Calculations on AlI$_3$ on Al-terminated Al$_3$Ta(110) with a preadsorbed N(CH$_3$)$_2$ density of 3.6 × 10¹⁴ cm⁻² (1.4 nm² cell) with optB88-vdW//rev-vdW-DF2 (remark: the same calculation in rev-vdW-DF2 missed its lab check on clean surfaces; the layer rearranges into a higher form than its reference, and a lower one may exist; it may split as it lands) yield an adsorption energy (negative if bound) of -1.54 eV and a change in adsorption energy from the clean surface (positive if weaker) of 1.06 eV.
Calculations on the reaction Ca* + 2 F* + H(Me2amd)(g) → Ca vacancy + CaF(Me2amd)(g) + HF(g) (Me2amd = N,N'-dimethylacetamidinate) at a top Ca atom (originally bonded to 7 F) on (111) facet of CaF$_2$ (1.52 nm² cell) with rev-vdW-DF2//r²SCAN+rVV10 (remark: r2SCAN+rVV10 missed its lab check on which materials etch) yield an overall reaction energy per atom removed of 6.21 eV.
With r²SCAN ΔSCF on r²SCAN+rVV10 geometries, we obtain for a C atom (bonded to H, 2 C and Ru; one of 10 alike) of intact adsorbed RuCp2 on amorphous HfO2 with 6.7 F per nm² (coverage 0.84 per nm²) (remark: not checked against measurements; one small patch, and a learned potential made the glass; the surface is metastable, as it has a lower form) a core-level C 1s binding-energy shift (relative to C bonded to H, 2 C and Ru in gaseous RuCp2) of 0.44 eV, an initial-state part of the C 1s shift (relative to C bonded to H, 2 C and Ru in gaseous RuCp2) of 1.37 eV and a final-state (screening) part of the C 1s shift (relative to C bonded to H, 2 C and Ru in gaseous RuCp2) of -0.93 eV.
Calculations on polar orthorhombic (Pca21) Hf$_{0.5}$Zr$_{0.5}$O$_2$ with Sc on 12.5% of the cation sites and compensating vacancies on 3.12% of the O sites ((111) film at 0% biaxial strain, one quasi-random Hf14Zr14Sc4O62 cell, lowest unconstrained path found for polarization reversal in 32 formula units) with r²SCAN+rVV10 (remark: not checked against measurements) yield a switching barrier of 21.7 meV per formula unit.
With HSE06 on r²SCAN geometries, we obtain for GaAs (F-43m) with Y on 3.12% of the Ga sites (6.9×10²⁰ cm⁻³) (periodic array of neutral dopants, at the undoped r2SCAN lattice, no spin-orbit coupling) (remark: not checked against measurements) a mean energy of the Y d level in the conduction band (above the valence band edge) of 2.74 eV, a bottom of the Y d level in the conduction band (above the valence band edge) of 2.74 eV, a top of the Y d level in the conduction band (above the valence band edge) of 2.74 eV, a filling of the Y d level in the conduction band of 0.0 % and a share on Y of the Y d level in the conduction band of 27 %.
With RPBE, we obtain for Hf diffusion along the coincidence interface of Cu(111) with bcc Ta(110) (matched at 14:10 surface cells, rotated by 10.2°, Ta strained by 3.1% and -2.7%) (remark: the same calculation in r2SCAN missed its lab check; an idealized interface) a segregation energy from its most stable site in bulk Cu (negative if bound) of -0.38 eV.
Calculations on CH$_3$CH$_2$OH* → CH$_2$CH$_2$OH* + H* on Mo(110) already carrying 2.7 × 10¹⁴ CH$_2$CHCH$_2$/cm² (1.12 nm² cell) with r²SCAN+rVV10//rev-vdW-DF2 (remark: not checked against measurements) yield a reaction energy (each species adsorbed separately) of -0.51 eV.
Calculations on the aqueous cleavage of the Si-C bond of SiF3-CH2OH (a cluster model of a low-k film, as made or after a plasma) by F⁻ (3 further explicit waters, etchant at 1 mol/L, associative path) with ωB97M-V/SMD//B3LYP-D4 (remark: this method missed its lab check) yield an electronic energy of the reactant complex relative to the separated reactants of -39.7 kJ/mol, an electronic energy of the first intermediate relative to the separated reactants (adduct) of -106.7 kJ/mol, an electronic energy of the second transition state relative to the separated reactants (Si-O forms) of -83.3 kJ/mol, an electronic energy of the second intermediate relative to the separated reactants (adduct) of -95.2 kJ/mol, an electronic energy of the third transition state relative to the separated reactants (Si-C breaks and H transfer) of 19.9 kJ/mol and an electronic energy of the product complex relative to the separated reactants of -211.2 kJ/mol.
With RPBE on rescaled PBEsol geometries, we obtain for an unsupported (111) film with a thickness of 0.8 nm, made of Ni (space group Fm-3m) (4 atomic layers, 300 K, current along [1-21]) (remark: not checked against measurements) a ballistic conductance per width (Fermi level shifted by -0.2 eV) of 15.8 G₀/nm, a ballistic conductance per width (Fermi level shifted by -0.1 eV) of 15.9 G₀/nm, a ballistic conductance per width (Fermi level shifted by +0.1 eV) of 15.6 G₀/nm and a ballistic conductance per width (Fermi level shifted by +0.2 eV) of 15.2 G₀/nm.
With HSE06 hybrid DFT, we obtain for an O vacancy with added H and F near the interface of HfO2/SiO2 on Si0.75Ge0.25(001) strained to Si (0.1 Å into the amorphous SiO2 from interface 1, the upper (001) face of Si0.75Ge0.25 against SiO2) (remark: one site in one model; shallow levels aren't counted) a stable charge across the gap of Si0.75Ge0.25 of 0.00 e.
Calculations on the cleavage of the Hf–O bond by H$_3$PO$_4$ in water for the Hf(OH)F$_2$-OHf(OH)$_3$ cluster model of HfO$_2$ (3 further explicit waters, etchant at 1 mol/L, a path on which the metal first binds the new group) with ωB97M-V/SMD//B3LYP-D4 (remark: this method missed its lab check; includes the metal's uptake of water; the metal may hold too few waters; forms with a further bridge, which can be much lower, were left out) yield an electronic energy of the reactant complex relative to the separated reactants of -194.2 kJ/mol, an electronic energy of the first transition state relative to the separated reactants (Hf-O forms) of -178.9 kJ/mol, an electronic energy of the first intermediate relative to the separated reactants (with the bond whole and a new group other than water on the metal) of -248.0 kJ/mol, an electronic energy of the second transition state relative to the separated reactants (H transfer) of -213.0 kJ/mol, an electronic energy of the second intermediate relative to the separated reactants (with the bond whole and a new group other than water on the metal) of -209.7 kJ/mol and an electronic energy of the product complex relative to the separated reactants of -215.7 kJ/mol.
With r²SCAN on HSE06 geometries, we obtain for a substitutional manganese impurity at the titanium site (Mn$_{\mathrm{Ti}}$) in tetragonal SrTiO$_3$ (space group I4/mcm) (charge 0, spin 3/2, about C1 symmetry, nucleus: Sr with 12 O at 2.67 to 2.88 Å, 3.34 Å from the atom with the most spin, mean of 6 alike) (remark: some of the distortion may be the host's own; its structure isn't quite that of the measured centre; the isotropic part lacks core polarization) an isotropic ⁸⁷Sr hyperfine coupling a of -0.59 MHz and an axial ⁸⁷Sr hyperfine coupling b (A∥ = a + 2b) of -0.09 MHz.
With PBEsol on HSE06 geometries, we obtain for a substitutional fluorine impurity at the oxygen site complexed with a substitutional fluorine impurity at the oxygen site (F$_{\mathrm{O}}$–F$_{\mathrm{O}}$) in rutile TiO$_2$ (space group P4$_2$/mnm) (charge 0, spin 1, about C2 symmetry, nucleus: Ti with 6 O at 2.00 to 2.03 Å, with the most spin, mean of 2 alike) (remark: hardly checked against measurements for such a metal; the orbital term is left out, and may be large) an axial ⁴⁷Ti hyperfine coupling b (A∥ = a + 2b) of 3.14 MHz.
Calculations on an O atom (bonded to 1 In and 3 Ga; 3.37 Å from the defect) at an O vacancy holding one H (charge +1; as H on metal; the missing O was bonded to 3 In and 1 Ga; nearest metals In at 2.0 Å, In at 2.1 Å, Ga at 2.1 Å, In at 2.7 Å and Ga at 3.7 Å) in amorphous In-Ga-O with In:Ga = 3:1 with LAK on r²SCAN geometries (remark: such values missed their lab check; a learned potential made the glass) yield a quadrupole coupling C_Q of ¹⁷O of 2.98 MHz.
Calculations on interstitial tantalum (Ta$_{\mathrm{i}}$) in ordered AlSb$_{0.125}$As$_{0.875}$ (space group F-43m) (an ordered alloy) with DD-RSH-CAM (remark: a lower state may be missing; this method missed its lab check on levels) yield an emission width at 300 K (hole capture at charge +1) of 0.22 eV.
Calculations on a substitutional magnesium impurity at the aluminum site complexed with interstitial hydrogen (Mg$_{\mathrm{Al}}$–H$_{\mathrm{i}}$) in 2H-AlN (charge +1, spin 1/2, about Cs symmetry, nucleus: N with 4 Al at 1.88 to 1.90 Å, 2.93 Å from the atom with the most spin) with r²SCAN on HSE06 geometries yield a quadrupole coupling eQVzz/h of ¹⁴N of 0.40 MHz and a net spin on the atom (in its Voronoi cell) of 0.063 electrons.
Calculations on Ti incorporated on an interfacial Al lattice site in a commensurate Al$_3$Sc(111)/Ru(0001) heterostructure (one solute atom per 0.87 nm², matched at 3:13 surface cells, rotated by 16.1°, Ru strained by 2.7% and 2.7%) with r2SCAN meta-GGA (remark: not checked against measurements; an idealized interface, with no sites tried inside the Ru; the conductor would break within itself first) yield a free-surface segregation energy from a substitutional site in bulk Al3Sc (negative if bound) (solute on the Ru fracture surface) of -0.27 eV.
With r2SCAN meta-GGA, we obtain for a near-interface O vacancy complexed with 2 H atoms at o-Hf$_{0.5}$Zr$_{0.5}$O$_2$(100)/a-SiO$_2$ (3.0 Å into the orthorhombic Hf0.5Zr0.5O2 from interface 1) (remark: one site in one model; one charge is only metastable; the same calculation in HSE06 missed its lab check) a transition level above valence band of orthorhombic Hf0.5Zr0.5O2 (-1/-2) of 4.49 eV.
Calculations on an extra Rh atom in amorphous Al3O3N (charge 0, mean over cells) with DD-PBE0 on r²SCAN geometries (remark: not checked against measurements; a learned potential made the glass) yield a barrier to migrate 10 Å from its lowest site of 2.04 eV.
Calculations on the reaction Cl* + H* → HCl(g) (recombinative desorption) at facing atoms of two dimer rows (Ge-Cl and Sn-H) on 2×1-reconstructed Ge(001), otherwise H-terminated (2.56 nm² cell) with transition-state theory on r²SCAN+rVV10 (remark: this method missed its lab check on barriers; the products lie above the transition state) yield a log10 of the rate constant of crossing the barrier in s⁻¹ (300 °C) of -3.5, a log10 of the rate constant of crossing the barrier in s⁻¹ (400 °C) of -0.9 and a log10 of the rate constant of crossing the barrier in s⁻¹ (500 °C) of 0.9.
Calculations on gaseous RuEt (name: ethylruthenium) with binary-encounter-Bethe (BEB) theory on G0W0 levels//ωB97X-D3(BJ) (remark: not checked against measurements; a species has a lower, rearranged form) yield a total electron-impact ionization cross section at 50 eV of 14.5 Å², a total electron-impact ionization cross section at 70 eV of 14.9 Å², a total electron-impact ionization cross section at 100 eV of 14.2 Å², a total electron-impact ionization cross section at 200 eV of 11.1 Å², a total electron-impact ionization cross section at 500 eV of 6.47 Å² and a total electron-impact ionization cross section at 1000 eV of 3.91 Å².
With r²SCAN ΔSCF on r²SCAN+rVV10 geometries, we obtain for a Ge atom (in Cl3Ge; bonded to 3 Cl, and to O of the surface) of reacted GeCl4 (split into Cl3Ge (on O and Zr) and Cl (on Zr)) on bare monoclinic ZrO2(-111) (coverage 0.75 per nm²) (remark: its lab check passed, but had no case like this; a 3p hole stands in for the 3d one; other products may be lower) a core-level Ge 3d5/2 binding energy (from the vacuum level of the adsorbate-free surface, calibrated to one measured line) of 38.05 eV.
Calculations on adsorbed H$_2$ on Ir(111) with preadsorbed CO at 7.8 per nm² (1.03 nm² cell) with rev-vdW-DF2 yield a net Bader charge on the adsorbate of 0.01 e, a work function change on adsorption of -0.01 eV and a highest harmonic wavenumber of the adsorbate of 4298 cm-1.
With ωB97X-D3(BJ), we obtain for the transition state of the gas-phase protolysis Al(CH3)3 + CH3SH → Al(CH3S)(CH3)2 + CH4 (singlet path) a Al-C distance (breaking bond) of 2.10 Å, a Al-C Mayer bond order (breaking bond) of 0.70, a H-S distance (breaking bond) of 1.57 Å, a H-S Mayer bond order (breaking bond) of 0.54, a Al-S distance (forming bond) of 2.38 Å and a Al-S Mayer bond order (forming bond) of 0.60.